DFT results

Crystal; Space group; Case; Method; Remark; Formation enthalpy [eV]
Sr2IrPt3Ge4; P-4m2, tetragonal; neutral interstitial germanium (Ge_i), 30-atom cell, from the pure elements; r2SCAN+SOC; doubtful: it includes the strain energy of another functional's geometry; 2.6
Ag5Al7; Pm; neutral C interstitial, 24-atom cell, Al-rich; r2SCAN meta-GGA; -; 1.2
Cd4HgSSe4; Imm2, orthorhombic; neutral cadmium vacancy (V_Cd) (site 2 of 4), 30-atom cell, from the pure elements; r2SCAN meta-GGA; -; 4.0
Co4PtNi3; Pmma, orthorhombic; neutral cobalt vacancy (V_Co) (site 2 of 2), 32-atom cell, from the pure elements; r2SCAN+rVV10; doubtful: it includes the strain energy of another functional's geometry; 1.7